Relaxed structures from a DFT study of HfHNF adsorbed on Hf/N-terminated HfN(100)

They can include metastable forms and reference structures, such as a clean host or a free molecule. Learned potentials proposed many of the starting structures, and made any amorphous part.

A slab (FHHf41N41), relaxed in rev-vdW-DF2 with the first 40 atoms held:
84
Lattice="10.1277 0 0 0 10.1277 0 0 0 25" pbc="T T F"
N 0.01 0 6
Hf 5.074 0 6
N 3.048 1.013 6
Hf 8.112 1.013 6
Hf 1.023 2.026 6
N 6.087 2.026 6
Hf 4.061 3.038 6
N 9.125 3.038 6
N 2.035 4.051 6
Hf 7.099 4.051 6
Hf 0.01 5.064 6
N 5.074 5.064 6
Hf 3.048 6.077 6
N 8.112 6.077 6
N 1.023 7.089 6
Hf 6.087 7.089 6
N 4.061 8.102 6
Hf 9.125 8.102 6
Hf 2.035 9.115 6
N 7.099 9.115 6
Hf 0.01 0 8.265
N 5.074 0 8.265
Hf 3.048 1.013 8.265
N 8.112 1.013 8.265
N 1.023 2.026 8.265
Hf 6.087 2.026 8.265
N 4.061 3.038 8.265
Hf 9.125 3.038 8.265
Hf 2.035 4.051 8.265
N 7.099 4.051 8.265
N 0.01 5.064 8.265
Hf 5.074 5.064 8.265
N 3.048 6.077 8.265
Hf 8.112 6.077 8.265
Hf 1.023 7.089 8.265
N 6.087 7.089 8.265
Hf 4.061 8.102 8.265
N 9.125 8.102 8.265
N 2.035 9.115 8.265
Hf 7.099 9.115 8.265
Hf 8.128 1.035 10.509
Hf 1.006 2.062 10.523
Hf 4.048 3.05 10.525
Hf 7.139 4.061 10.524
Hf 3.029 6.066 10.521
Hf 6.109 7.076 10.533
Hf 9.124 8.076 10.526
Hf 2.028 9.11 10.524
Hf 5.072 10.124 10.507
N 0.008 0.005 10.559
N 3.042 1.017 10.558
N 6.087 2.03 10.56
N 9.122 3.034 10.578
N 2.036 4.054 10.573
N 5.083 5.062 10.556
Hf 10.126 5.053 10.624
N 8.114 6.072 10.552
N 1.018 7.079 10.56
N 4.066 8.095 10.551
N 7.102 9.125 10.557
Hf 3.051 0.992 12.701
Hf 6.055 2.022 12.698
Hf 5.077 5.072 12.695
Hf 1.064 7.181 12.737
Hf 4.076 8.105 12.703
Hf 7.095 9.125 12.699
Hf 0.017 10.119 12.699
N 8.093 0.985 12.804
N 1.038 2.011 12.776
N 4.075 3.034 12.842
Hf 2.118 4.033 12.815
N 7.068 4.043 12.764
N 3.061 6.094 12.807
Hf 8.068 6.129 12.822
N 9.124 8.132 12.814
N 5.078 10.126 12.844
N 0.025 5.068 12.908
N 6.071 7.1 12.853
N 2.046 9.137 12.858
Hf 9.067 2.96 13
H 8.444 6.096 14.854
N 9.195 3.295 14.982
F 1.957 4.304 15.005
Hf 10.071 4.942 14.995

A slab (FHHf41N41), relaxed in rev-vdW-DF2 with the first 40 atoms held:
84
Lattice="10.1277 0 0 0 10.1277 0 0 0 25" pbc="T T F"
N 0.01 0 6
Hf 5.074 0 6
N 3.048 1.013 6
Hf 8.112 1.013 6
Hf 1.023 2.026 6
N 6.087 2.026 6
Hf 4.061 3.038 6
N 9.125 3.038 6
N 2.035 4.051 6
Hf 7.099 4.051 6
Hf 0.01 5.064 6
N 5.074 5.064 6
Hf 3.048 6.077 6
N 8.112 6.077 6
N 1.023 7.089 6
Hf 6.087 7.089 6
N 4.061 8.102 6
Hf 9.125 8.102 6
Hf 2.035 9.115 6
N 7.099 9.115 6
Hf 0.01 0 8.265
N 5.074 0 8.265
Hf 3.048 1.013 8.265
N 8.112 1.013 8.265
N 1.023 2.026 8.265
Hf 6.087 2.026 8.265
N 4.061 3.038 8.265
Hf 9.125 3.038 8.265
Hf 2.035 4.051 8.265
N 7.099 4.051 8.265
N 0.01 5.064 8.265
Hf 5.074 5.064 8.265
N 3.048 6.077 8.265
Hf 8.112 6.077 8.265
Hf 1.023 7.089 8.265
N 6.087 7.089 8.265
Hf 4.061 8.102 8.265
N 9.125 8.102 8.265
N 2.035 9.115 8.265
Hf 7.099 9.115 8.265
Hf 5.074 0.014 10.515
Hf 8.105 1.02 10.516
Hf 1.045 2.04 10.526
Hf 7.063 4.053 10.518
Hf 0.027 5.051 10.524
Hf 3.069 6.042 10.524
Hf 6.072 7.06 10.512
Hf 9.127 8.1 10.516
Hf 2.041 9.118 10.526
N 0.011 0.005 10.55
N 3.057 1.022 10.583
N 6.078 2.031 10.599
N 9.118 3.038 10.569
Hf 4.065 3.059 10.605
N 2.04 4.053 10.551
N 5.076 5.066 10.575
N 8.113 6.072 10.559
N 1.033 7.085 10.559
N 4.062 8.095 10.557
N 7.097 9.104 10.563
Hf 9.125 3.031 12.708
Hf 8.139 6.083 12.7
Hf 1.019 7.107 12.704
Hf 4.064 8.107 12.7
Hf 7.111 9.106 12.705
Hf 0.005 10.124 12.703
Hf 3.041 0.941 12.754
N 1.011 2.003 12.815
Hf 6.111 1.975 12.8
N 4.033 3.057 12.838
Hf 1.99 4.059 12.803
N 7.138 4.05 12.762
N 0 5.065 12.841
N 3.044 6.104 12.767
N 6.105 7.109 12.8
N 5.088 10.092 12.797
N 8.117 1.012 12.857
N 9.124 8.1 12.851
N 2.038 9.098 12.861
Hf 5.116 5.105 13.087
H 2.249 3.843 14.792
N 5.021 4.757 15.018
Hf 4.041 3.126 15.14
F 4.094 2.285 16.895
